DFT results

Sc2NiPtAs2 in Pm was studied in r2SCAN, where its average Bader charge of Sc equals 1.61 e, its average Bader charge of Ni equals -0.57 e, its average Bader charge of Pt equals -1.21 e and its average Bader charge of As equals -0.72 e.